Calculated properties

compound, case, theory, remark, molecular adsorption energy (negative if bound) [eV]
"native oxide of molybdenum, modeled as amorphous MoO3 with 4.1 OH per nm²", "H2 adsorbed on a full inhibitor layer of acetic acid (bound by AcOH + OH* → C2H3O2* + H2O; 4.1 per nm²), slab cell with a surface area of 1.46 nm²", r2SCAN+rVV10, this method missed its lab check on layers' densities and losses; one patch of a glass that a learned potential made; the reference surface relaxed to a lower form, -0.07
OH-terminated amorphous HfO2 (6.7 OH nm⁻²), "(cyclopentadienyl)tris(dimethylamido)hafnium adsorbed on a full inhibitor layer of octylphosphonic acid (bound by OctPO3H2 + OH* → PC8H17O3* + H* + H2O; 5.0 per nm²), slab cell with a surface area of 1.19 nm²", ωB97M-V//r2SCAN+rVV10, not checked against measurements; one patch of a glass that a learned potential made; the reference layer relaxed to a lower form, -0.73